Computed values

At the r2SCAN+rVV10 level, AlMe2(OiPr) adsorbed on TiN(111), with a full layer of O in the places of the next N (coverage 1.08 per nm², intact) (remark: an idealized termination; a bond of the surface opens) shows a minimum O-Ti distance between adsorbate O and surface Ti of 1.95 Å, a minimum Al-O distance between adsorbate Al and surface O of 1.87 Å, a largest change in d(Al–O) from the free to the adsorbed molecule of 0.251 Å, a largest change in d(C–O) from the free to the adsorbed molecule of 0.042 Å and a largest change in d(Al–C) from the free to the adsorbed molecule of 0.011 Å.

According to r2SCAN+rVV10, MeOH adsorbed on chlorinated rutile TiO2(110), with 2.6 terminal Cl and 2.6 bridging Cl per nm² (molecular adsorption, coverage 0.87 nm⁻²) has a minimum O-Ti distance between adsorbate O and surface Ti of 2.07 Å, a shortest O-H···Cl hydrogen bond length, from adsorbate H to acceptor Cl of 2.07 Å, a largest change in d(O–H) from the free to the adsorbed molecule of 0.024 Å, a largest change in d(C–O) from the free to the adsorbed molecule of 0.016 Å and a largest change in d(C–H) from the free to the adsorbed molecule of -0.007 Å.